Measurements on SnO2 (phase not stated) find a band gap of 3.5 eV (before swift heavy ion irradiation). With HSE06, we obtain for SnO₂ (I4/m, tetragonal) a calculated band gap of 3.61 eV.

With PBEsol, we obtain for Ag2Ir5 (I4/mmm) (on the lattice of Ag2Cu5) a calculated band gap of 0.00 eV.

Calculations on NiPd₃Au₃Al (C222, orthorhombic) with PBEsol yield a calculated band gap of 0.00 eV.

With HSE06, we obtain for HfTi₂GeO₈ (Cmmm, orthorhombic) (at the lattice parameters of HfSn₂GeO₈) a calculated band gap of 3.23 eV.

Calculations on HfCl₄ (P2/c, monoclinic) with rev-vdW-DF2 yield a calculated band gap of 3.86 eV.

Calculations on TaAg₂ (Immm, orthorhombic) with LAK yield a calculated band gap of 0.00 eV.

Calculations on RbIBr2 (R-3m) (on the lattice of KIBr2) with r²SCAN yield a calculated band gap of 2.14 eV.

With HSE12s, we obtain for Ir₂BC₃ (Fmm2, orthorhombic) a calculated band gap of 0.00 eV.

With PBE0@PBE, we obtain for Zn₂SSe (R3m, rhombohedral) a calculated band gap of 3.31 eV.

With B1WC, we obtain for Ca₄Hf₃O₁₀ (I4/mmm, tetragonal) a calculated band gap of 4.95 eV.

Calculations on Al₃HfRh₈ (P3m1, trigonal) with r2SCAN+rVV10+SOC yield a calculated band gap of 0.00 eV.

Calculations on HfZr₄N₅ (I4/mmm, tetragonal) (+2.4% biaxial strain parallel to (001)) with LAK yield a calculated band gap of 0.00 eV.

Calculations on Mo₂Al₃ (I4/mmm, tetragonal) (at a pressure of 4.5 GPa) with r²SCAN yield a calculated band gap of 0.00 eV.

With TPSS, we obtain for HfAuZn₄ (P6/mmm, hexagonal) (-1.6% [0001] uniaxial strain) a calculated band gap of 0.00 eV.

Calculations on HfCoGe (Pnma, orthorhombic) (+1.5% [010] uniaxial strain) with vdW-DF yield a calculated band gap of 0.00 eV.

Calculations on Mo₃Co₂Ni (P6̄m2, hexagonal) (at the lattice parameters of Mo₃Ru₂Ni) with vdW-DF-C09 yield a calculated band gap of 0.00 eV.

With evGW0@r2SCAN, we obtain for Ba2LaTaO6 (R-3) (remark: doubtful: the cells may differ in a second way, such as a distortion that only some of them made, so their differences needn't come from the stated change) a calculated band gap of 5.48 eV.

In experiments on unstrained SnTe (Fm-3m), the band gap is 0.3 eV (0 K). With mBJ, we obtain for cubic SnTe (+1.5% [111] uniaxial strain, lateral dimensions fixed) a calculated band gap of 0.20 eV.

With LDA, we obtain for Fe₆AlGe₂ (P6̄2m, hexagonal) a calculated band gap of 0.00 eV.

Calculations on Ge₂Sb₂Se₅ (Cm, monoclinic) (+1.5% [100] uniaxial strain, lateral dimensions fixed) with SOGGA yield a calculated band gap of 0.00 eV.

Calculations on CrIr₂Ni₉ (P4/mmm, tetragonal) (at the lattice parameters of CrFe₂Ni₉) with LDA yield a calculated band gap of 0.00 eV.

With HSE06, we obtain for HfGeN₂O (Cc, monoclinic) (-1% biaxial strain parallel to (001)) a calculated band gap of 4.86 eV.

Calculations on KTlI₂ (R3̄m, rhombohedral) with MS2 yield a calculated band gap of 3.33 eV.

With HSEsol, we obtain for COS (R3m) (at 0.5 GPa) a calculated band gap of 5.99 eV.